Simulation summary

[r2SCAN meta-GGA] InAl3P4 (space group P-43m), interstitial Ru, an ordered alloy (remark: the spin is unsure; a lower state may be missing): m_loc(Ru), q = 0, PAW-sphere projection = 1.40 Bohr magnetons, m_loc(Ru), q = -1, PAW-sphere projection = 0.69 Bohr magnetons